| compound | symmetry | case | functional | remark | polycrystalline P-wave velocity [km s⁻¹] | transverse elastic wave velocity in the polycrystal [km s⁻¹] | θ_D from elastic constants [K] | measured |
|---|---|---|---|---|---|---|---|---|
| Al4NbTi | F-43m, No. 216 | - | PET-MAD-S 1.6 (machine-learned potential) | - | 7.795 | 4.845 | 635.5 | - |
| Ag2KCs3As2 | Pm, No. 6 | - | DFT-HSE06 | - | 2.362 | 1.197 | 120.8 | - |
| In2SeBrCl3 | Fmm2 | - | DFT-PBEsol | - | 2.465 | 1.234 | 132.3 | - |
| BeCsAs | P4/nmm, No. 129 | - | WC | - | 2.303 | 1.538 | 169.5 | - |
| HfAg3NaS4 | P-43m, No. 215 | - | MACE-MPA-0+D3(BJ) (machine-learned potential) | - | 3.256 | 1.608 | 185.0 | - |
| Ga4Nb3Ta | Cm, No. 8 | - | DFT-PBEsol | - | 5.444 | 2.912 | 383.4 | - |
| TiZr2N3 | Immm, No. 71 | - | DFT-PBEsol | - | 8.474 | 4.910 | 728.7 | - |
| W3Ta | Pm-3n | - | PET-OMAD-S (machine-learned potential) | - | 4.747 | 2.465 | 323.0 | - |
| Gd3GaO6 | R3 | - | DFT-PBEsol | - | 5.203 | 2.614 | 367.9 | - |
| ThCdK2TeS3 | Pm, No. 6 | - | DFT-PBEsol | - | 3.276 | 1.699 | 184.8 | - |
| Zn2Cu4SiGeSe5S3 | P1, No. 1 | - | DFT-PBEsol | - | 4.822 | 2.498 | 307.9 | - |
| SnRaO3 | Pm-3m, No. 221 | - | PET-MAD-S 1.6 (machine-learned potential) | - | 5.458 | 3.238 | 433.4 | - |
| CaPdAu | Imma | - | DFT-PBEsol | - | 4.083 | 2.104 | 261.1 | - |
| Hg2ZnMgO4 | P-1, No. 2 | - | AM05 | - | 3.928 | 1.859 | 265.4 | - |
| Cu8NbTaTi2 | C2/m, No. 12 | - | DFT-PBEsol | doubtful: it relaxed to a cell whose proportions differ from the given one's by over 8% | 5.504 | 2.952 | 417.4 | - |
| RbCsO2 | C222_1, No. 20 | - | DFT-PBEsol | - | 3.081 | 1.443 | 169.1 | - |
| CsCl-type CsI | Pm-3m | at 2 GPa | PET-OMAD-S (machine-learned potential) | - | 2.637 | 1.457 | 140.9 | CsI (CsCl structure, Pm-3m) at ambient pressure: Debye temperature = 126.2 K (from elastic constants, near 0 K); CsI (CsCl type, Pm-3m) at ambient pressure: longitudinal speed of sound = 2.225 km/s (286 K, Hill average from single-crystal constants, ultrasonic pulse), transverse speed of sound = 1.276 km/s (286 K, Hill average from single-crystal constants, ultrasonic pulse) |
| Ti3SiC | Pm-3m | - | PET-OMat-S (machine-learned potential) | - | 7.184 | 3.475 | 481.9 | - |
| triiron tetraselenide | Fd-3m, No. 227 | - | DFT-r2SCAN | not the ground state; doubtful | 4.186 | 1.971 | 242.3 | - |
| BaSrAuSb | F-43m | - | MACE-MPA-0 (machine-learned potential) | - | 2.673 | 1.509 | 154.2 | - |
| AuYBa2O6 | Fm-3m, No. 225 | - | PET-MAD-S 1.6+D3(BJ) (machine-learned potential) | - | 5.653 | 3.210 | 434.0 | - |
| Ru4Sr2SiGe3 | Amm2, No. 38 | - | DFT-PBEsol | doubtful: it relaxed to a cell whose proportions differ from the given one's by over 8% | 4.784 | 2.819 | 351.7 | - |
| AlY3O | Pm-3m, No. 221 | - | MACE-MPA-0 (machine-learned potential) | - | 5.508 | 3.342 | 395.1 | - |
| ZnCu4Mg | F-43m, No. 216 | - | PET-OMat-S (machine-learned potential) | - | 4.633 | 2.286 | 318.7 | - |